Calculated properties

| Compound | Space group | Functional | Result |
|---|---|---|---|
| Na3Ba2B6O12F | P63/m | r2SCAN meta-GGA | bulk modulus 56 GPa |
| tetragonal Sc5CdZn4 | P4/mmm | r2SCAN meta-GGA | ΔE_f -0.39 eV/atom |